First-principles data

compound, symmetry, method, result
cubic Ni-Pd-Zn compound NiPdZn2, "Fm-3m, No. 225", r2SCAN, nearest-neighbour Ni–Zn distance 2.55 angstrom; nearest-neighbour Pd–Zn distance 2.55 angstrom
O3-NaScO2, -, r2SCAN, m* of holes parallel to the (001) plane 1.3 mₑ; mh* along c 7.2 mₑ
Mg6AlBi, Amm2, r2SCAN, B0 44 GPa
monoclinic C2H5CuO4P, "P21/c, No. 14", r2SCAN+rVV10, average Cu Bader charge 1.28 e; average H Bader charge 0.30 e; average C Bader charge -0.41 e; average P Bader charge 3.69 e; average O Bader charge -1.41 e
tetragonal Li2Ti2CoIrGe2, "P-4m2, No. 115", r2SCAN, in-plane (ab) electron effective mass 6.2 mₑ; electron effective mass me* along the c direction 2.3 mₑ
monoclinic Zr-Au-Ga compound Zr2AuGa3, "Cm, No. 8", r2SCAN, unscreened plasma frequency 3.14 eV; r.m.s. Fermi speed 4.16 ×10⁵ m/s; λ × ρ0 21.4 ×10⁻¹⁶ Ω m²; smallest principal plasma frequency 2.84 eV; highest plasma frequency ωp in any direction 3.66 eV; resistivity scaling figure of merit ρλ for the best axis 16.6 ×10⁻¹⁶ Ω m²
Ba2CeMoO6, I4/m, r2SCAN+U, distance to the convex hull 8 meV per atom; mass per unit volume 6.54 g/cm^3
triclinic calcium cobalt rhodium oxide Ca6Co3RhO12, "P-1, No. 2", r2SCAN+U shifted to the HSE06 gap, calculated onset energy in excess of the band gap Eg 0.02 eV; direct-transition absorption onset at α = 10 × 10⁴ cm⁻¹ 1.08 eV
petříčekite (copper diselenide), -, r2SCAN, electric field gradient Vzz at Cu -1.21 ×10²¹ V/m²; Cu quadrupolar asymmetry parameter ηQ 0.05; magnitude of e²qQ/h at the Cu site 6.43 MHz; Cu NQR frequency ν_NQR (highest line) 3.22 MHz; electric field gradient Vzz at Se 38.5 ×10²¹ V/m²; Se quadrupolar asymmetry parameter ηQ 0.18
BiZnFeO5, P21/c, r2SCAN+U, average Bi Bader charge 2.59 e; average Zn Bader charge 1.39 e; average Fe Bader charge 1.90 e; average O Bader charge -1.18 e
monoclinic Pd-Pt-Zn compound Pd3Pt4Zn, "C2/m, No. 12", r2SCAN, Fermi-level density of states 1.19 per eV per atom
tetragonal Sc-Zr-Pd compound ScZrPd, "P4mm, No. 99", r2SCAN, elastic tensor component C11 164 GPa; elastic tensor component C12 63.2 GPa; elastic tensor component C13 88.8 GPa; elastic tensor component C33 114 GPa; elastic tensor component C44 52.0 GPa; elastic tensor component C66 35.9 GPa
CeYO2I2, P4mm, r2SCAN+rVV10, m* of holes parallel to the (001) plane 40 mₑ
tetragonal Ru-Rh compound RuRh4, "I4/m, No. 87", r2SCAN, Fermi-level density of states 1.22 per eV per atom
orthorhombic Mn-Rh-Ir-Pt compound MnRhIrPt, "Pmmm, No. 47", r2SCAN, V/N 14.2 Å³/atom
Lu(NO3)(OH)2, P21, r2SCAN+rVV10, electric field gradient Vzz at Lu -9.39 ×10²¹ V/m²; Lu quadrupolar asymmetry parameter ηQ 0.80; magnitude of e²qQ/h at the Lu site 792 MHz; Lu NQR frequency ν_NQR (highest line) 158 MHz; electric field gradient Vzz at N -0.96 ×10²¹ V/m²; N quadrupolar asymmetry parameter ηQ 0.77